Calculated properties

compound; space group; case; method; result
niobium tungsten molybdenum boride NbW2MoB4; Amm2, orthorhombic; Ga substituting for B (Ga_B) (site 1 of 3), 1 in 12; PET-OMat-S (machine-learned potential); substitutional energy 2.94 eV
RhPdAs; -; (10-10) film, about 11 Å thick (on the ordered crystal's own axes); r²SCAN; calculated band gap 0.00 eV